Computed values

In5NP2As2 in R3m, at 3 GPa
functional: GGA-PBEsol
volume per atom: 23.4 Å³ per atom

KCuS in P63/mmc
functional: GGA-PBEsol
lowest zone-center optical phonon frequency (negative if imaginary): 68.12 cm^-1

LaScO₂S in P4mm, tetragonal
functional: r²SCAN
volume per atom: 18.4 Å³ per atom

CrSi₂ in Fddd, orthorhombic, +2% biaxial strain in the (001) plane
functional: PET-OMat-S (machine-learned potential)
strain energy: 8.158 meV per atom
average in-plane normal stress (+ tensile, − compressive): 5.352 GPa

NaLiZn₂I₆ in Cm, monoclinic
functional: GGA-PBEsol
bulk modulus B: 16 GPa

CaZnAsF in P4/nmm
functional: GGA-PBEsol
volume per atom: 17.0 Å³ per atom

Na2LiTaS4 in P-42m, -1% uniaxial strain along [100]
functional: DFT-LDA
strain energy: 0.424 meV per atom
applied uniaxial stress (σ > 0 for tension): -0.284 GPa

MgYAlSn₂ in P3m1, trigonal, on the lattice of MgYAlGe2
functional: HSE
lowest zone-center optical phonon frequency (negative if imaginary): 103.9 cm^-1

Ba4AsSbBr2 in P2/m
functional: GGA-PBEsol
formation energy per atom: -1.62 eV atom⁻¹

zinc blende CaO
functional: r²SCAN
crystallographic density D_x: 2.630 g/cm3
average distance from each atom to its closest neighbor: 2.257 angstrom
cell length a: 5.213 angstrom
avg. NN distance at the Ca site (4 neighbors): 2.257 angstrom
observed: CaO (Fm-3m): density = 3.32 g/cm³ (theoretical density)

Sc₂InAl₃N₆ in P-3m1, trigonal, +1.6% biaxial strain in the (0001) plane, other dimensions held
functional: r²SCAN
average distance from each atom to its closest neighbor: 2.147 angstrom
minimum distance from Sc to its nearest neighbors: 2.229 angstrom
longest Sc–X distance (X = first-shell neighbor): 2.230 angstrom

LaPd₂Au₂Ag in Imm2, orthorhombic
functional: r²SCAN
cell length a: 5.455 angstrom
lattice constant b: 5.541 angstrom
c-axis length: 7.701 angstrom
crystallographic density D_x: 12.18 g/cm3
average distance from each atom to its closest neighbor: 2.870 angstrom
average bond length from Au to its 6 closest atoms: 2.733 angstrom

SrAuO₂ in C2/m, monoclinic
functional: r²SCAN
volume per atom: 15.8 Å³ per atom

Zn₂Cd₂SSe₂Te in Amm2, orthorhombic
functional: PET-OMat-S+D3(BJ) (machine-learned potential)
bulk modulus B: 53 GPa

Al₄Ga₄P₃As₄Sb in Pm, monoclinic
functional: r²SCAN
formation energy per atom: -0.51 eV atom⁻¹

NbIr in Cmmm, orthorhombic
functional: GGA-PBEsol
remark: without LO-TO splitting
ω_max(Γ): 222 cm^-1

AgAlGeSe₄ in I-4, tetragonal
functional: PET-OMat-S (machine-learned potential)
volume per atom: 26.3 Å³ per atom

K2LiScI2Br4 in I4/m
functional: GGA-PBEsol
volume per atom: 30.8 Å³ per atom

CdGePBi in I2₁2₁2₁, orthorhombic
functional: r²SCAN
volume per atom: 27.9 Å³ per atom

Ta₂W₃Ge in R-3m, rhombohedral
functional: GGA-PBEsol
electron-phonon resistivity at 300 K: 21.6 μΩ·cm

KRbZnSe₂ in Ima2, orthorhombic
functional: N12
electron effective mass m*: 0.24 m₀

Ba2PI in R-3m
functional: GGA-PBEsol
Θ_D (elastic): 177.8 K

Hf₂NbSb in P4/mmm, tetragonal
functional: HSE12s
D(E) averaged from about 0.2 eV below to about 0.2 eV above E_F: 0.517 states/eV per atom
mean carrier speed at the Fermi energy: 4.976 10⁵ m/s

LiYTe₂ in R3m, rhombohedral
functional: rVV10
bulk modulus B: 22 GPa

Mg₂Zn₃STe₄ in R3m, rhombohedral
functional: HSE
calculated smallest valence-to-conduction band gap at the same k-point: 1.614 eV

In2GaAsBi2 in Cm, on the lattice of In2GaAsSb2
functional: r²SCAN
D(E) averaged from about 0.2 eV below to about 0.2 eV above E_F: 0.363 states/eV per atom

InGa₄As₂Sb₃ in Imm2, orthorhombic
functional: r²SCAN
longest As–X distance (X = first-shell neighbor): 2.656 angstrom

Ba2Al2Se5 in P-3m1
functional: r2SCAN+D3(BJ)
remark: without LO-TO splitting
ω_max(Γ): 447 cm^-1

EuSnSeTe in R-3m
functional: PET-OMat-S (machine-learned potential)
bulk modulus B: 40 GPa

W₂ReS₅Te in Cm, monoclinic
functional: LAK
D(E) averaged from about 0.2 eV below to about 0.2 eV above E_F: 0.441 states/eV per atom

Cu₂ThSb₂ in P-3m1, trigonal
functional: HISS+SOC
volume per atom: 23.7 Å³ per atom

BaAg₄As₂ in R-3m, rhombohedral
functional: GGA-PBEsol
remark: without LO-TO splitting
ω_max(Γ): 163 cm^-1